First-principles data

At the r2SCAN meta-GGA level, a pair made of an interstitial F atom and substitutional Sn on the In site (F_i–Sn_In) in bixbyite In2O3 (net charge 0, on the indium lattice site with 6 In–O bonds of 2.18 Å) shows a Bader effective charge of an individual In atom at a distance of 4.3 Å from the defect center of 1.98 e and a Bader effective charge of an individual In atom at a distance of 5.6 Å from the defect center of 1.94 e.

At the rev-vdW-DF2 level, the surface reaction between Al(CH3)3F* and MoF5* giving Al(CH3)2F* and Mo(CH3)F5* on molybdenum (321) (remark: this method puts whole depositions too far uphill; a bond is so stretched that an adsorbate may be little more than its pieces) shows an energy change of the surface reaction, each species adsorbed on its own of 0.36 eV.

According to optB88-vdW//rev-vdW-DF2, SiH2_ad → SiH_ad + H_ad on TiSi2(021) (C49 phase, Si termination, axes b > c > a) (remark: the same calculation in rev-vdW-DF2 missed its lab check) has an E_TS − E_IS, with the adsorbed reactant as initial state of 0.29 eV.

At the r2SCAN with a full core hole level, an O atom (neighbours Ga at 1.85 Å (which has 5 O), Ga at 1.86 Å (4 O), Zn at 2.11 Å (5 O)) in amorphous InGaZnO4 (no defects, quench #3, broadening = 1 eV, energy calibrated to expt. ZnO peak) (remark: such values missed their lab check; a learned potential made the glass) shows an onset energy of the oxygen K-edge NEXAFS spectrum at the 0.25 Mb level of 532.23 eV, an O K-edge XAS intensity-weighted average energy (IWAE, 528–548 eV) of 538.35 eV, an O K-edge XANES peak energy (peak 1 of 2) of 534.6 eV and a hν at the 2nd of 2 O K-edge absorption maxima of 537.2 eV.

According to r2SCAN meta-GGA, Al on Ca's site paired with one Ca vacancy in Al2Ca (Fd-3m) (remark: not checked against measurements) has a binding energy of the complex (Ca vacancy and Al on Ca's site, positive = bound) of 0.02 eV.

According to PBEsol (partly with r2SCAN force constants) + T-matrix and Boltzmann transport, an interstitial Ni atom (Ni_i) in 4H-SiC (polytype 4H, charge state 0, defect conc. 1E20/cm³) (remark: the same calculation in r2SCAN missed its lab check; from a small supercell, whose images affect the defect strongly) has an in-plane (⊥ c) lattice thermal conductivity at 300 K of 192 W/(m·K) and a phonon thermal conductivity parallel to the c-axis at T = 300 K of 167 W/(m·K).

At the HSE06 on r2SCAN geometries level, an O atom (bonded to 2 In and 1 Ga at 1.78 to 2.18 Å) in amorphous indium-gallium oxide (3:1 In:Ga) (melt-quench model no. 2, without defects) (remark: such values missed their lab check; a learned potential made the glass) shows a NQCC C_Q for ¹⁷O of 4.90 MHz.

At the transition-state theory on r2SCAN+rVV10 level, HfCl4 adsorbed on a full inhibitor layer of 1,2,4-triazole (bound by triazole → C2H3N3*; 2.7 per nm²), less one molecule per cell, on pristine W(110) (A = 1.48 nm², P = 10 Pa) (remark: not checked against measurements; with estimated vibrations) shows a log10(θ) at adsorption-desorption equilibrium for the intact molecule, 250 °C, reactions ignored of 0.0.

At the r2SCAN+rVV10 level, the reaction O-[C4H12NSi]* + HfCp(OMe)3 → O-Hf(C5H5)(OMe)2* + [C4H12NSi]OMe (HfCp(OMe)3 = (cyclopentadienyl)trimethoxohafnium) at a full inhibitor layer of bis(dimethylamino)dimethylsilane (bound by SiMe2(NMe2)2 + H* → SiC4H12N* + C2H7N; 1.7 per nm²) on a-HfO2 with an OH site density of 6.7 sites/nm² (A = 1.19 nm² per cell) (remark: not checked against measurements; one patch of a glass that a learned potential made) shows a reaction energy with the products still adsorbed, referenced to the separated reactants of -0.07 eV and a ΔE_rxn (separated reactants → separated products) of 0.13 eV.

At the r2SCAN meta-GGA level, Al3Sc (L12, Cu3Au structure type), Σ5 (310)[001] symmetric tilt GB, W on Sc site (replacing scandium 1.9 Å from the grain-boundary plane, one solute atom for every 1.06 nm²) (remark: not checked against measurements) shows an E_seg vs. substitutional solute in bulk Al3Sc (E_seg < 0: segregation favored) of -0.59 eV.

According to r2SCAN+rVV10, P replacing one S atom in isolated 1L pentagonal PdS2 (remark: a lower bound, as the guest's own compounds aren't counted; not checked against measurements) has a charge-neutral formation energy, S-rich limit, P from black phosphorus of 0.55 eV and a charge-neutral formation energy, Pd-rich limit, P from black phosphorus of 0.22 eV.

At the HSE06 on r2SCAN+rVV10 geometries level, Pca2₁ Hf0.5Zr0.5O2 with 6.25% Ga on cation sites, compensated by vacancies on 1.56% of O sites ((111)-oriented film at -1% epitaxial strain, biaxial, one Hf15Zr15Ga2O63 special quasirandom structure, uniform switching through the Pbcm phase, oxygen ions passing through the cation planes) (remark: not checked against measurements) shows a transition-state energy for polarization switching, relative to the initial polar state of 162.0 meV per formula unit.

According to PBE0-D3(BJ), gaseous YCp3(PMe3) has a closest Y-C separation between the central atom and its ligands of 2.681 Å, a longest yttrium-carbon distance from centre to ligand of 2.733 Å, a R(Y-P), central atom-ligand of 2.888 Å, a central Y atomic charge from intrinsic atomic orbitals of 1.05 e and a net Bader charge on the Y center of 1.91 e.

At the transition-state theory on rev-vdW-DF2//r2SCAN+rVV10 level, the reaction Ge2H6(g) → GeH3* + GeH3* (dissociative adsorption; GeH3 goes to the Si atom and GeH3 to the As atom) at the two atoms of one dimer (bare Si and bare As) on otherwise H-covered Si(001)-2×1 (2.36 nm² cell) (remark: r2SCAN+rVV10 missed its lab check on barriers) shows a log10 of the gas-surface reaction rate in s⁻¹ per free site at a reactant gas pressure of 1 Torr and 400 °C of 0.7, a log10 of the gas-surface reaction rate in s⁻¹ per free site at a reactant gas pressure of 1 Torr and 600 °C of 1.1, a log10 of the gas-surface reaction rate in s⁻¹ per free site at a reactant gas pressure of 1 Torr and 800 °C of 1.4, a log10 of the gas-surface reaction rate in s⁻¹ per free site at a reactant gas pressure of 1 Torr and 1000 °C of 1.6, a log10 of the rate constant in s⁻¹ from the adsorbed state at 400 °C of 8.8 and a log10 of the rate constant in s⁻¹ from the adsorbed state at 600 °C of 9.7.

At the RPBE//rev-vdW-DF2 level, the reaction Ru(PhEt)(chd)* → Ru(cyclo[C(CHCH3)CHCHCHCHCH])(chd)* + H* on Ru(0001) (PhEt: ethylbenzene, chd: 1,3-cyclohexadiene) (remark: the reactant is unbound in this method, so this means little) shows an E_TS − E_IS, with the adsorbed reactant as initial state of 0.45 eV.

According to rev-vdW-DF2//r2SCAN+rVV10, the removal of one surface atom as NH3(g) on NH2/NH-terminated a-Si3N4 with 5.2 HF/nm² adsorbed (rearranged structure) (surface area of 1.16 nm² per cell) (remark: not checked against measurements; a rebuilt layer, which a real surface needn't reach; an upper bound; one patch of a glass that a learned potential made) has an energy of removal at the most favourable site found, using surface ligands where any are needed of 0.45 eV.

At the HSE06 + transition-state theory with r2SCAN prefactors level, an O vacancy in amorphous In-Ga-Zn oxide (In:Ga:Zn = 3:2:1) (174-atom sample no. 3) (remark: a learned potential made the glass; not checked against measurements; corrected for the glass's own relaxation) shows an activation energy of diffusion for the defect in the +2 charge state, 100–400 °C of 1.12 eV and a base-10 logarithm of the diffusivity prefactor D_0 in cm²/s in the +2 charge state, 100–400 °C of -2.3.

At the r2SCAN meta-GGA level, an O atom (bonded to 2 In, 1 Ga and 1 Zn; 3.48 Å from the defect) at interstitial H (charge -1; as H on metal; nearest metals Ga at 1.6 Å, In at 1.9 Å, Ga at 2.7 Å, Zn at 3.1 Å and Ga at 3.2 Å) in amorphous phase of In-Ga-Zn-O with 2:2:1 cation stoichiometry (remark: such values missed their lab check; a learned potential made the glass; usually not the lowest form at this charge) shows a NQCC C_Q for ¹⁷O of 4.40 MHz and a η_Q of 0.70.

According to DFT (PBEsol), the band of the O-H stretch of hydrogen-bonded OH bonded to Si (the highest in wavenumber of 3 such; one mode per cell) at the reacting site after the step O-H* + SiMe3(NMe2) → O-SiMe2(NMe2)* + CH4 on a-SiO2 terminated by OH at an areal density of 4.1 nm⁻² (in-plane cell area of 1.5 nm²) (remark: not checked against measurements; one small patch, and a learned potential made the glass; the product may have lower forms) has an I_IR per cell (E ⊥ surface) of 13 km/mol.

At the harmonic transition-state theory on rev-vdW-DF2 level, the reaction HCHO* → HCO* + H* on Al-terminated θ-CuAl2(001) (remark: this method missed its lab check on barriers) shows a log10 of the rate constant of the forward reaction in s⁻¹ at 200 °C of -1.1, a log10 of the rate constant of the forward reaction in s⁻¹ at 300 °C of 1.5, a log10 of the rate constant of the forward reaction in s⁻¹ at 400 °C of 3.3, a log10 of the reverse rate constant in s⁻¹ at 300 °C, per site at unit coverages of 5.8 and a log10 of the reaction probability per incident gas molecule at 300 °C of 0.0.

At the r2SCAN on r2SCAN+rVV10 geometries level, a free-standing (010) slab of polar orthorhombic (Pca21) Hf0.5Zr0.5O2 with 2 cation layers (c as the polar axis, Hf and Zr alternating plane by plane, 2 O removed from each face of the 27 Å² slab cell with 2 F added for each one) (remark: not checked against measurements; it may have no barrier to the lower form; rough, as the bare film leaves this phase; only metastable) shows an E_sub per substitution of 2 F for one O on the pristine slab, using HF and producing H2O (negative when energetically favoured) of -2.283 eV.

At the r2SCAN-D4/SMD//B3LYP-D4 level, the aqueous cleavage of the Si-O bond of Si(OSiH3)(OH)2-OSiH3 (a cluster model of SiO2) by water (helped by acetic acid) (3 further explicit waters, etchant at 1 mol/L, associative path) (remark: this method missed its lab check; the change with temperature is unreliable) shows a log₁₀(k_TST/s⁻¹) per bond (80 °C, [etchant] = 1 M) of 0.5.

According to DFT (PBEsol), the fcc Ir(001) / 6.8 N atoms per nm² / fcc Ir(001) junction (listed from the bottom up, close-packed rows parallel) (remark: the same calculation in r2SCAN missed its lab check; an idealized interface) has an interface-stack work of separation, weakest plane of 3.85 J/m².

At the r2SCAN+rVV10 level, a vacuum-separated ZrO2 (011) slab containing 8 cation layers and constructed from the monoclinic structure (space group P21/c) (adsorbate density 3 H2O/38 Å² on each face) (remark: not checked against measurements; sensitive to the arrangement of H) shows an absolute difference in E_vac between the top and bottom surfaces of 0.00 eV and a change in ionization potential relative to the bare film (from the bulk VBM, averaged over both surfaces) of -0.31 eV.

At the r2SCAN meta-GGA level, an O atom (bonded to 3 In; 3.22 Å from the defect) at an O vacancy (charge 0; the missing O was bonded to 1 In and 2 Ga; nearest metals Ga at 1.2 Å, In at 1.9 Å, Ga at 2.1 Å, Ga at 3.3 Å and Zn at 3.4 Å) in amorphous In-Ga-Zn oxide (In:Ga:Zn = 2:1:2) (remark: such values missed their lab check; a learned potential made the glass; it may ionize in a larger cell) shows a NQCC C_Q for ¹⁷O of 4.71 MHz and a η_Q of 0.58.

According to r2SCAN meta-GGA, monoclinic β-Ga2O3 (C2/m) with 2.78% of the O atoms replaced by Se (1.6×10²¹ cm⁻³) (periodic array of neutral dopants, site beside 3 Ga (1 of them tetrahedral), at the undoped r2SCAN lattice, no spin-orbit coupling) (remark: the same calculation in HSE06 missed its lab check; other states lie between the host-like edges) has a theoretical bandgap shift upon doping, measured between the host-like band edges of 0.263 eV.

According to DFT (PBEsol), a rutile TiO2 supercell (8 formula units) containing 1 oxygen vacancy and 2 La substituting for Ti (most energetically favorable configuration examined, (110) film with 0% biaxial misfit strain, symmetry P1) (remark: not checked against measurements; the rutile cell is partly reconstructed; for one orientation of the dopants) has an E(strained) − E(stress-free) of 0.0 meV per formula unit and a ⟨σ_∥⟩ (tension positive) of 0.0 GPa.

At the rev-vdW-DF2 level, the surface reaction CHNH_ads → CNH_ads + H_ads on single-crystal Co(0001) (remark: not checked against measurements) shows an energy change of the surface reaction, each species adsorbed on its own of 0.11 eV.

At the r2SCAN+rVV10 level, Ru_5/graphene (most stable 3D or vertical isomer) shows a shortest Ru-Ru bond length in the cluster of 2.23 Å, a shortest distance to a surface C atom of 2.19 Å, a Q_Bader of the cluster of 0.75 e, a cluster net spin magnetic moment from Hirshfeld analysis of 0.1 μ_B and an adhesion energy relative to the free cluster frozen in its supported geometry (positive = bound) of 2.87 eV.

According to TASK, a Si dangling bond (backed by two Ge and one Si) with added S near the interface of HfO2/SiO2 on Si0.75Ge0.25(001) strained to Si (d = 0.6 Å from interface 4 into Si0.75Ge0.25, lower Si0.75Ge0.25(001)/SiO2 interface) (remark: one site in one model; shallow levels aren't counted; a lower structure may be missing; the passivant also bonds to other atoms) has a charge state with the lowest formation energy at every Fermi level in the Si0.75Ge0.25 gap of -1 e.

At the ωB97M-V//ωB97X-D3(BJ) level, the gas-phase ion-pair formation e⁻ + Si(OH)(OEt)3 → Si(OEt)3⁺ + OH⁻ + e⁻ (remark: not checked against measurements) shows a minimum energy thermochemically required for the reaction at 0 K of 9.92 eV.

At the PBEsol (partly with r2SCAN force constants) + T-matrix and Boltzmann transport level, substitutional C on the O site (C_O) in sapphire (Al2O3) (1×10²⁰ cm⁻³ defects in the +4 charge state, C displaced on relaxation into an interstitial–vacancy-like pair, without phonon–carrier scattering) (remark: the same calculation in r2SCAN missed its lab check on dopants that give free carriers; the defect's scattering is probably a little low) shows an average rate of phonon scattering by defects at 2 THz from bond-stiffness changes alone of 3.7 ns⁻¹, an average rate of phonon scattering by defects at 3 THz from bond-stiffness changes alone of 27 ns⁻¹, an average rate of phonon scattering by defects at 4 THz from bond-stiffness changes alone of 160 ns⁻¹, an average rate of phonon scattering by defects at 6 THz from bond-stiffness changes alone of 350 ns⁻¹, an average rate of phonon scattering by defects at 8 THz from bond-stiffness changes alone of 310 ns⁻¹ and an average rate of phonon scattering by defects at 12 THz from bond-stiffness changes alone of 290 ns⁻¹.